First-principles data

bare NiAl(110), Al atom (bonded to 3 N, and to Ni of the surface) of intact adsorbed Al(NMe2)3, coverage 1.08 per nm² by r²SCAN ΔSCF on r²SCAN+rVV10 geometries (remark: its lab check passed, but had no case like this; its calibration, in a metal, may not carry over) => binding energy of the Al 2p3/2 photoemission line (zero at the Fermi level, calibrated using one measured line) 72.92 eV
gas-phase ion-pair formation e⁻ + Mo(NtBu)Cl2 → MoCl2⁻ + NtBu⁺ (rearranged) + e⁻ by B2GP-PLYP-D3(BJ)//ωB97X-D3(BJ) (remark: not checked against measurements) => 0 K thermochemical limit for the reaction 8.93 eV